Calculated properties

SevenNet-l3i5 (machine-learned potential) predicts that Hf2N2S in P63/mmc has an average volume per atom of 14.3 A^3/atom.